DFT results

With GFN1-xTB (tight binding), we obtain for zinc-blende Sn$_{0.5}$Ge$_{0.5}$ a volume of 28.3 Å³ per atom.
Calculations on PtPdIn [C2/m] with MACE-MPA-0 (machine-learned potential) yield a lowest optical phonon at the zone centre (negative if imaginary) of 57.48 cm⁻¹.
Calculations on ordered Ba$_{0.25}$Sr$_{0.75}$S [Cmmm] with HSE06 yield a bulk modulus of 49 GPa.
Calculations on CaCrF6 [R-3m] (on the lattice of SrCrF6) with PBEsol+SOC yield a density of states within about 0.2 eV of the Fermi level of 0.829 states/eV per atom, a largest spin moment on one atom of 1.923 μB and a largest orbital moment on one atom, in size of 0.129 μB.
With r2SCANh, we obtain for HfZrS4 [P2/m] (-2.4% biaxial strain in the (001) plane, other dimensions held) a computed band gap of 1.47 eV.
With HSE06, we obtain for Al$_8$NiTi$_2$ [P4/mmm] a volume of 15.3 Å³ per atom.
Calculations on Ga$_4$ZnSr [P6/mmm] with HSE06 yield a density of states within about 0.2 eV of the Fermi level of 0.368 states/eV per atom.
Calculations on HgBeMg$_2$S$_4$ [R3m] with PBEsol yield a density of 3.815 g/cm³, a mean distance to the nearest neighbour of 2.329 Å, a lattice constant a of 3.880 Å, a lattice constant c of 77.41 Å and a mean distance from the Hg site to its 4 nearest neighbours of 2.497 Å.
With BLYP, we obtain for CdLiNaI$_4$ [P2/m] (remark: doubtful) a hole mass (harmonic mean over directions) of 1.014 m_e.
Calculations on Ru$_2$ZrSi [Fm-3m] with r2SCAN yield a lattice constant a of 6.180 Å, a density of 9.045 g/cm³, a mean distance to the nearest neighbour of 2.676 Å, a shortest distance from Ru to its first shell of neighbours of 2.676 Å and a longest distance from Ru to its first shell of neighbours of 2.676 Å.
With HISS, we obtain for CsSeO$_4$ [P-1] a mean electron effective mass of 0.84 electron masses.
Calculations on Mn$_2$CaAs$_2$ [P-3m1] (biaxially strained by +2% in the (0001) plane) with TM (remark: not the ground state) yield a net magnetic moment of 1.12 μB per atom.
With PET-MAD-S 1.6 (machine-learned potential), we obtain for InAl3Sb2As2 [P3m1] a volume of 27.4 Å³ per atom.
With r2SCAN+SOC, we obtain for MgLa2Ag [Fm-3m] a density of states within about 0.2 eV of the Fermi level of 1.153 states/eV per atom and a mean Fermi velocity of 3.036 10⁵ m/s.
With r2SCAN, we obtain for Si$_2$CSn [Fmm2] (biaxially strained by -1.5% in the (010) plane) a lowest optical phonon at the zone centre (negative if imaginary) of 147.6 cm⁻¹.
With r2SCAN, we obtain for ScRbO$_2$ [P6$_3$/mmc] ([1-100] axis strained uniaxially by +2%) a lowest optical phonon at the zone centre (negative if imaginary) of 69.24 cm⁻¹, a mean electronic relative permittivity of 3.764 and a long-wavelength refractive index (mean over directions) of 1.940.
With HISS, we obtain for Ga$_3$PAs$_2$ [Imm2] (at the lattice parameters of In$_3$PAs$_2$) a computed band gap of 0.19 eV.
With HSE06, we obtain for VInCaF$_6$ [P312] ([0001] axis strained uniaxially by -2.25%) a net magnetic moment of 0.22 μB per atom.
Calculations on ordered Ge$_{0.75}$Si$_{0.25}$ [R3m] (biaxially strained by -1% in the (0001) plane) with HSE12 yield a computed smallest direct gap of 1.565 eV, an energy relative to the unstrained cell of 3.082 meV/atom and a mean in-plane stress, positive in tension of -2.166 GPa.
Calculations on Al$_2$GaN$_2$As [Cm] with LDA yield a computed band gap of 0.00 eV.
With BEEF-vdW, we obtain for Zn$_3$AgRh$_2$ [Cmmm] a density of states within about 0.2 eV of the Fermi level of 0.181 states/eV per atom.
With LDA, we obtain for Ca$_2$SrF$_6$ [P-31m] a mean electron effective mass of 0.57 electron masses.
With r2SCAN, we obtain for InCuPtHf [F-43m] a formation energy of -0.63 eV per atom.
With r2SCAN, we obtain for Al$_4$InP$_2$Sb$_3$ [Cm] a volume of 26.4 Å³ per atom.
With PET-OMat-S+D3(BJ) (machine-learned potential), we obtain for Bi2Ag2RbK3 [#6] a volume of 35.6 Å³ per atom.
With PET-OMat-S (machine-learned potential), we obtain for Ti$_2$Zr$_3$Al [P4/mmm] a formation energy of -0.10 eV per atom.
Calculations on Zr$_2$Lu$_2$Se$_7$ [Fd-3m] with LDA yield a formation energy of -1.25 eV per atom.
Calculations on SnZr$_2$Se$_6$ [P-3m1] with r2SCAN+rVV10+SOC yield a formation energy of -1.20 eV per atom.
Calculations on Ni$_2$NbSi$_3$ [P-4m2] with HISS yield a computed band gap of 0.00 eV.
Calculations on PdMo$_2$Ti$_3$ [P4/mmm] with r2SCAN yield a resistivity from phonons at 300 K (in the basal plane) of 33.51 μΩ cm, a resistivity from phonons at 300 K (along c) of 63.57 μΩ cm, an electron-phonon coupling constant λ of 0.828 and an electrons' mean free path at 300 K of 2.641 nm.
Calculations on Pd$_2$VAl [P4/mmm] with optB86b-vdW yield a density of states within about 0.2 eV of the Fermi level of 0.884 states/eV per atom and a mean Fermi velocity of 3.189 10⁵ m/s.
With EAM (force field), we obtain for Cu$_2$Pd$_3$ [R-3m] (at a pressure of 8 GPa) a lowest optical phonon at the zone centre (negative if imaginary) of 54.05 cm⁻¹.